Calculated properties

Ag4 Au4 Cu1 (I4/mmm, no. 139) was studied in r²SCAN, where its EFG V_zz (Cu) equals 1.04 ×10²¹ V/m², its quadrupole asymmetry parameter for copper equals 0.00, its magnitude of the Cu quadrupole coupling constant equals 5.51 MHz, its highest-frequency Cu NQR line equals 2.75 MHz, its EFG V_zz (Ag) equals 2.05 ×10²¹ V/m² and its quadrupole asymmetry parameter for silver equals 0.51.
Within r²SCAN, Ag4 Sr5 Zn1 (P4/mmm, no. 123) is found to have an EFG V_zz (Zn) of 0.58 ×10²¹ V/m², a quadrupole asymmetry parameter for zinc of 0.00, a magnitude of the Zn quadrupole coupling constant of 1.70 MHz and a highest-frequency Zn NQR line of 0.510 MHz.